Computed values

We ran DFT-r2SCAN on SrCaNb2O6 [Pmn21] and found that its maximum first-shell bond length around strontium is 2.795 Å.
We ran DFT-r2SCAN on Sr2Mo2CP2 [C2/m] ((100) biaxial strain, ε = -1%) and found that its maximum first-shell bond length around strontium is 2.812 Å and its strain component in the direction normal to (100) is 0.864 %.
We ran DFT-HSE06 on BaSrAl4S8 [C222] and found that its maximum first-shell bond length around strontium is 3.211 Å.
We ran DFT-r2SCAN on SrAuIn [Pnma] ((001) biaxial strain, ε = +2.25%) and found that its maximum first-shell bond length around strontium is 4.078 Å and its strain component in the direction normal to (001) is -2.871 %.
We ran DFT-r2SCAN on SrMoO3 [Imma] ((001) biaxial strain, ε = +0.8%) and found that its maximum first-shell bond length around strontium is 2.830 Å and its strain component in the direction normal to (001) is -0.738 %.
We ran DFT-r2SCAN on SrCaPb [Pnma] and found that its maximum first-shell bond length around strontium is 4.006 Å.
When double perovskite Sr2YTaO6 (P = 4 GPa) is calculated with DFT-r2SCAN, the maximum first-shell bond length around strontium is 2.897 Å and the change in cell volume is -2.483 %.
When Sr2RuCuZn6 [C2/m] (+2% biaxial strain in the (001) plane) is calculated with DFT-r2SCAN, the maximum first-shell bond length around strontium is 4.303 Å and the strain component in the direction normal to (001) is -2.380 %.
When Sr2Nb2O7 [Cmc21] is calculated with DFT-r2SCAN, the maximum first-shell bond length around strontium is 3.035 Å.
We ran DFT-HSE06 on SrAg2SnS4 [I222] and found that its maximum first-shell bond length around strontium is 3.351 Å.
We ran DFT-r2SCAN on SrCaIrPtSn4 [Amm2] ((001) biaxial strain, ε = -0.5%) and found that its maximum first-shell bond length around strontium is 3.643 Å and its strain component in the direction normal to (001) is 0.491 %.
We ran DFT-r2SCAN on Sr2Au3Ag4 [Fmmm] ([001] axis strained uniaxially by -0.75%) and found that its maximum first-shell bond length around strontium is 3.779 Å and its ⟨ε_⊥⟩ is 0.223 %.
We ran DFT-r2SCAN on Sr4CuAg3Zn2 [Cm] ((001) biaxial strain, ε = -1%) and found that its maximum first-shell bond length around strontium is 4.027 Å and its strain component in the direction normal to (001) is 0.452 %.
We ran DFT-PBEsol on SrO2 [Pnma] ((010) biaxial strain, ε = +0.5%) and found that its maximum first-shell bond length around strontium is 2.545 Å and its strain component in the direction normal to (010) is -0.195 %.
We ran DFT-HSE06 on Sr2NbN3 [C2/c] (+2% biaxial strain in the (001) plane) and found that its maximum first-shell bond length around strontium is 2.826 Å and its strain component in the direction normal to (001) is -1.181 %.
We ran DFT-HSE06 on Sr2TaNO3 [Immm] (P = 8 GPa) and found that its maximum first-shell bond length around strontium is 2.813 Å and its change in cell volume is -4.690 %.